{"formula": "Zr2TiN", "sg": "P63/mmc", "case": "(11-20) surface, 6.3 Å film", "xc": "HSE06", "remark": "doubtful: it includes the strain energy of another functional's geometry", "surface formation energy [J m⁻²]": 2.11}
{"formula": "W2MoCrN4", "sg": "P-6m2", "case": "(11-20) surface, 7.0 Å film", "xc": "r2SCAN", "surface formation energy [J m⁻²]": 2.44}
{"formula": "CoMn3(0001)", "sg": "P63/mmc", "case": "3.9 Å slab", "xc": "LDA", "remark": "doubtful: it includes the strain energy of another functional's geometry", "surface formation energy [J m⁻²]": 3.25}
{"formula": "CoAgCu5", "sg": "R3m", "case": "(11-20) surface, 6.5 Å film", "xc": "MACE-MPA-0 (machine-learned potential)", "surface formation energy [J m⁻²]": 1.27}
{"formula": "NiCoRu2Ge4(010)", "sg": "Cm", "case": "5.6 Å slab", "xc": "PET-OMat-S (machine-learned potential)", "surface formation energy [J m⁻²]": 1.44}
{"formula": "MoYO3(001)", "sg": "Pnma", "case": "10.4 Å slab", "xc": "HISS", "remark": "not the ground state; doubtful: it includes the strain energy of another functional's geometry", "surface formation energy [J m⁻²]": 1.71}
{"formula": "half-Heusler TiIrAs", "sg": "F-43m", "case": "(110) surface, 8.3 Å film", "xc": "HISS+SOC", "remark": "doubtful: it includes the strain energy of another functional's geometry", "surface formation energy [J m⁻²]": 2.03}
{"formula": "Sn3Pd2RhYLa2(010)", "sg": "Amm2", "case": "6.5 Å slab", "xc": "HISS", "remark": "doubtful: it includes the strain energy of another functional's geometry", "surface formation energy [J m⁻²]": 1.17}
{"formula": "FeNi(110)", "sg": "I41/amd", "case": "9.9 Å slab", "xc": "r2SCAN", "surface formation energy [J m⁻²]": 2.44}
{"formula": "YH2Cl", "sg": "P6/mmm", "case": "(11-20) surface, 3.8 Å film", "xc": "LDA", "remark": "doubtful: it includes the strain energy of another functional's geometry", "surface formation energy [J m⁻²]": 0.59}
{"formula": "Mn2Fe5Co", "sg": "P-6m2", "case": "(11-20) surface, 4.9 Å film", "xc": "PBEsol", "remark": "doubtful: the cells may differ in a second way, such as a distortion that only some of them made, so their differences needn't come from the stated change", "surface formation energy [J m⁻²]": 3.42}
{"formula": "RuNiSi", "sg": "Pnma", "case": "(100) surface, 8.2 Å film", "xc": "HSE06", "remark": "doubtful: it includes the strain energy of another functional's geometry", "surface formation energy [J m⁻²]": 2.78}
{"formula": "CoCrO4", "sg": "Cmcm", "case": "(110) surface, 13.4 Å film", "xc": "r²SCAN+rVV10", "remark": "doubtful: it includes the strain energy of another functional's geometry", "surface formation energy [J m⁻²]": 1.71}
{"formula": "HfPo(10-10)", "sg": "P63/mmc", "case": "6.4 Å slab", "xc": "PBEsol", "surface formation energy [J m⁻²]": 0.25}
{"formula": "Co7Ni2", "sg": "P-31m", "case": "(10-11) surface, 9.4 Å film", "xc": "PET-OMat-S (machine-learned potential)", "surface formation energy [J m⁻²]": 2.57}
{"formula": "L12 Cu3Ag(111)", "case": "8.6 Å slab", "xc": "MS-B86bl", "remark": "doubtful: it includes the strain energy of another functional's geometry", "surface formation energy [J m⁻²]": 1.18}
{"formula": "Ti6VRh5", "sg": "Cmmm", "case": "(010) surface, 12.9 Å film", "xc": "r²SCAN+SOC", "remark": "doubtful: it includes the strain energy of another functional's geometry", "surface formation energy [J m⁻²]": 1.97}
{"formula": "SnPd5Mg6(001)", "sg": "Immm", "case": "13.3 Å slab", "xc": "optPBE-vdW", "remark": "doubtful: it includes the strain energy of another functional's geometry", "surface formation energy [J m⁻²]": 1.15}
{"formula": "Zn5Cu4Rh(110)", "sg": "P4/mmm", "case": "8.3 Å slab", "xc": "PBEsol", "surface formation energy [J m⁻²]": 1.47}
{"formula": "RbAgO2", "sg": "C2/c", "case": "(100) surface, 9.8 Å film", "xc": "HISS", "remark": "doubtful: it includes the strain energy of another functional's geometry", "surface formation energy [J m⁻²]": 0.49}
{"formula": "ZnTi8(001)", "sg": "I4/mmm", "case": "3.9 Å slab", "xc": "HSE06", "remark": "doubtful: it includes the strain energy of another functional's geometry", "surface formation energy [J m⁻²]": 1.62}
{"formula": "Co5IrSc6(010)", "sg": "Cmmm", "case": "6.6 Å slab", "xc": "vdW-DF-cx", "remark": "doubtful: it includes the strain energy of another functional's geometry", "surface formation energy [J m⁻²]": 2.28}
{"formula": "pyrite-type GeN2(001)", "case": "11.7 Å slab", "xc": "PBEsol", "surface formation energy [J m⁻²]": 1.82}
{"formula": "Ag2MgGeSe4(100)", "sg": "I-4", "case": "5.9 Å slab", "xc": "HSE06", "remark": "doubtful: it includes the strain energy of another functional's geometry", "surface formation energy [J m⁻²]": 0.34}